Computed values

The (11-20) facet of Ta<sub>2</sub>MoCrN<sub>4</sub> (P-6m2, No. 187) (7.1 Å thick film) was studied in vdW-DF2, where its N(E) within ~0.2 eV of E<sub>F</sub> equals 0.649 states/eV per atom.
The (001) facet of FeCo<sub>2</sub> (C2/m, No. 12) (11.9 Å thick film) was studied in HISS, where its theoretical VBM–CBM gap equals 0.00 eV.
Ca<sub>2</sub>HgI<sub>4</sub> (R-3m, No. 166) was studied in HSE, where its m<sub>e</sub>* equals 0.76 mₑ.
Within HSEsol, the (110) facet of Mg<sub>2</sub>Cr<sub>2</sub>O<sub>7</sub> (C2/m, No. 12) (9.9 Å thick film) is found to have a VBM depth below vacuum of 6.02 eV.
The (001) surface of NiZnAs (P4/nmm) (5.5 Å film) was studied in PBEsol+DMFT, where its theoretical VBM–CBM gap equals 0.00 eV.
Within GGA-PBEsol, the (0001) surface of YHg3 (P63/mmc) (9.7 Å film) (remark: doubtful) is found to have a N(E) within ~0.2 eV of E<sub>F</sub> of 0.724 states/eV per atom.
Within r²SCAN, LiPtPd2 (Cmmm) is found to have a N(E) within ~0.4 eV of E<sub>F</sub> of 0.712 states/eV per atom, a G<sub>VRH</sub> of 58.32 GPa, a modulus of elasticity (Hill average) of 155.6 GPa, a ν (Hill average) of 0.334, a longitudinal sound speed in the polycrystalline material of 4.395 km/s and a speed of sound (shear waves, polycrystal) of 2.194 km/s.
Within r²SCAN, the (100) facet of Hf<sub>2</sub>CrSi<sub>2</sub> (P4/mbm, No. 127) (6.4 Å thick film) is found to have a N(E) within ~0.2 eV of E<sub>F</sub> of 0.576 states/eV per atom, a spin polarization near the Fermi level of -21.72 % and a largest local spin magnetic moment μ<sub>spin</sub> of 3.245 μ_B.